Computed values

Calculations on perovskite BaTiO3 with 1 Ca for Ba and 1 Zr for Ti in 8 formula units (one quasi-random cell, stress-free) with HSE06 on r2SCAN+rVV10 geometries (remark: not checked against measurements) yield an energy with respect to 0.875 BaTiO3 + 0.125 CaZrO3 in their perovskite phases of 36.6 meV per formula unit.